cubic Hf6AuSn (Pm-3, #200)
functional: DFT-r2SCAN
average QTAIM atomic volume of Hf: 18.3 Å^3
average QTAIM atomic volume of Au: 28.6 Å^3
average QTAIM atomic volume of Sn: 27.9 Å^3

Ba8Sr2Ca (C2/m)
functional: DFT-r2SCAN
average QTAIM atomic volume of Ba: 58.8 Å^3
average QTAIM atomic volume of Sr: 66.7 Å^3
average QTAIM atomic volume of Ca: 77.6 Å^3

tetragonal BaAgIn2Sn (I4mm, #107)
functional: DFT-r2SCAN
average QTAIM atomic volume of Ba: 28.9 Å^3
average QTAIM atomic volume of Ag: 25.7 Å^3
average QTAIM atomic volume of In: 27.0 Å^3
average QTAIM atomic volume of Sn: 33.8 Å^3

orthorhombic Ba2FeNi2N2 (Cmce, #64)
functional: DFT-r2SCAN
average QTAIM atomic volume of Ba: 27.9 Å^3
average QTAIM atomic volume of Fe: 20.5 Å^3
average QTAIM atomic volume of Ni: 18.7 Å^3
average QTAIM atomic volume of N: 12.7 Å^3

monoclinic C15H11ClO2 (P2_1, #4)
functional: r²SCAN+rVV10
average QTAIM atomic volume of C: 10.0 Å^3
average QTAIM atomic volume of H: 6.3 Å^3
average QTAIM atomic volume of O: 16.2 Å^3
average QTAIM atomic volume of Cl: 31.1 Å^3

trigonal Rb3NaRu2O8 (P-3m1, #164)
functional: DFT-r2SCAN
average QTAIM atomic volume of Rb: 25.0 Å^3
average QTAIM atomic volume of Na: 8.5 Å^3
average QTAIM atomic volume of Ru: 12.6 Å^3
average QTAIM atomic volume of O: 17.8 Å^3

tetragonal Ba4YMg5 (P4/mmm, #123)
functional: DFT-r2SCAN
average QTAIM atomic volume of Ba: 35.9 Å^3
average QTAIM atomic volume of Y: 27.9 Å^3
average QTAIM atomic volume of Mg: 42.5 Å^3

orthorhombic Mg8Zn2Al (Immm, #71)
functional: DFT-r2SCAN
average QTAIM atomic volume of Mg: 8.8 Å^3
average QTAIM atomic volume of Zn: 47.3 Å^3
average QTAIM atomic volume of Al: 58.2 Å^3

cubic NbCo4Zn (F-43m, #216)
functional: DFT-r2SCAN
average QTAIM atomic volume of Nb: 13.9 Å^3
average QTAIM atomic volume of Co: 12.0 Å^3
average QTAIM atomic volume of Zn: 12.4 Å^3

ScMg2Sn2 (Cmcm)
functional: DFT-r2SCAN
average QTAIM atomic volume of Sc: 13.5 Å^3
average QTAIM atomic volume of Mg: 13.2 Å^3
average QTAIM atomic volume of Sn: 36.9 Å^3

triclinic C10H14CoN4O8 (P-1, #2)
functional: r²SCAN+rVV10
average QTAIM atomic volume of Co: 9.3 Å^3
average QTAIM atomic volume of C: 8.2 Å^3
average QTAIM atomic volume of O: 17.0 Å^3
average QTAIM atomic volume of N: 13.6 Å^3
average QTAIM atomic volume of H: 3.5 Å^3

monoclinic Rb3K2IO6 (C2/m, #12)
functional: DFT-r2SCAN
average QTAIM atomic volume of Rb: 25.7 Å^3
average QTAIM atomic volume of K: 19.2 Å^3
average QTAIM atomic volume of I: 8.9 Å^3
average QTAIM atomic volume of O: 16.0 Å^3

Ba2GeSe4 (P21/m)
functional: r²SCAN+rVV10
average QTAIM atomic volume of Ba: 27.8 Å^3
average QTAIM atomic volume of Ge: 14.8 Å^3
average QTAIM atomic volume of Se: 36.1 Å^3

triclinic Ca2Cu(PO4)2 (P-1, #2)
functional: r²SCAN+U
average QTAIM atomic volume of Ca: 12.4 Å^3
average QTAIM atomic volume of Cu: 11.4 Å^3
average QTAIM atomic volume of P: 2.7 Å^3
average QTAIM atomic volume of O: 15.6 Å^3

monoclinic Pd8SiP2 (C2/m, #12)
functional: DFT-r2SCAN
average QTAIM atomic volume of Pd: 15.3 Å^3
average QTAIM atomic volume of Si: 11.0 Å^3
average QTAIM atomic volume of P: 12.5 Å^3

Zn2PdO4 (P4122)
functional: DFT-r2SCAN
average QTAIM atomic volume of Zn: 9.7 Å^3
average QTAIM atomic volume of Pd: 10.8 Å^3
average QTAIM atomic volume of O: 11.6 Å^3

monoclinic Zn2GeF8 (C2/m, #12)
functional: DFT-r2SCAN
average QTAIM atomic volume of Zn: 8.8 Å^3
average QTAIM atomic volume of Ge: 5.4 Å^3
average QTAIM atomic volume of F: 12.8 Å^3

tetragonal CaMg4Si2 (P4_2/mnm, #136)
functional: DFT-r2SCAN
average QTAIM atomic volume of Ca: 15.7 Å^3
average QTAIM atomic volume of Mg: 8.3 Å^3
average QTAIM atomic volume of Si: 47.6 Å^3

orthorhombic Ag3TiF8 (C222, #21)
functional: DFT-r2SCAN
average QTAIM atomic volume of Ag: 19.8 Å^3
average QTAIM atomic volume of Ti: 6.5 Å^3
average QTAIM atomic volume of F: 15.3 Å^3

triclinic Bi25TiO39 (P1, #1)
functional: r²SCAN+U
average QTAIM atomic volume of Bi: 20.4 Å^3
average QTAIM atomic volume of Ti: 8.0 Å^3
average QTAIM atomic volume of O: 14.4 Å^3

tetragonal La2YAg (P4mm, #99)
functional: DFT-r2SCAN
average QTAIM atomic volume of La: 34.2 Å^3
average QTAIM atomic volume of Y: 23.6 Å^3
average QTAIM atomic volume of Ag: 32.6 Å^3

Y2Rh2Al (Immm)
functional: DFT-r2SCAN
average QTAIM atomic volume of Y: 15.8 Å^3
average QTAIM atomic volume of Rh: 28.4 Å^3
average QTAIM atomic volume of Al: 12.0 Å^3

hexagonal PdCu6Ga (P-6m2, #187)
functional: DFT-r2SCAN
average QTAIM atomic volume of Pd: 15.6 Å^3
average QTAIM atomic volume of Cu: 11.6 Å^3
average QTAIM atomic volume of Ga: 13.0 Å^3

WFeRuZn (F-43m)
functional: DFT-r2SCAN
average QTAIM atomic volume of W: 15.1 Å^3
average QTAIM atomic volume of Fe: 11.6 Å^3
average QTAIM atomic volume of Ru: 16.4 Å^3
average QTAIM atomic volume of Zn: 11.1 Å^3

CaMgCu (P21/c)
functional: DFT-r2SCAN
average QTAIM atomic volume of Ca: 16.0 Å^3
average QTAIM atomic volume of Mg: 15.4 Å^3
average QTAIM atomic volume of Cu: 37.6 Å^3

orthorhombic Sr2CoRhIn4 (Amm2, #38)
functional: DFT-r2SCAN
average QTAIM atomic volume of Sr: 20.1 Å^3
average QTAIM atomic volume of Co: 19.7 Å^3
average QTAIM atomic volume of Rh: 24.7 Å^3
average QTAIM atomic volume of In: 27.6 Å^3

monoclinic Na2UZr2Se6 (C2/m, #12)
functional: r²SCAN+rVV10
average QTAIM atomic volume of Na: 9.3 Å^3
average QTAIM atomic volume of U: 21.2 Å^3
average QTAIM atomic volume of Zr: 14.2 Å^3
average QTAIM atomic volume of Se: 35.0 Å^3

orthorhombic Cs2PbO3 (Cmcm, #63)
functional: DFT-r2SCAN
average QTAIM atomic volume of Cs: 33.6 Å^3
average QTAIM atomic volume of Pb: 16.8 Å^3
average QTAIM atomic volume of O: 17.3 Å^3

Nd4MgRu (F-43m)
functional: DFT-r2SCAN
average QTAIM atomic volume of Nd: 28.6 Å^3
average QTAIM atomic volume of Mg: 29.6 Å^3
average QTAIM atomic volume of Ru: 31.2 Å^3

orthorhombic ZrTaNb3 (Cmcm, #63)
functional: DFT-r2SCAN
average QTAIM atomic volume of Zr: 16.8 Å^3
average QTAIM atomic volume of Ta: 19.1 Å^3
average QTAIM atomic volume of Nb: 19.5 Å^3

dhcp neodymium (P6_3/mmc, #194)
functional: DFT-r2SCAN
average QTAIM atomic volume of Nd: 35.6 Å^3

tetragonal Ba4HfAs4 (P4_2/nmc, #137)
functional: r²SCAN+rVV10
average QTAIM atomic volume of Ba: 30.5 Å^3
average QTAIM atomic volume of Hf: 16.1 Å^3
average QTAIM atomic volume of As: 44.2 Å^3